First-principles data

We ran M05 on a neutral P vacancy (site 1 of 3) in Ga8P3As5 in Cm (32-atom cell) (remark: doubtful) and found that its total magnetic moment per cell is 0.000 μB and its largest local spin magnetic moment μ<sub>spin</sub> is 0.000 μB.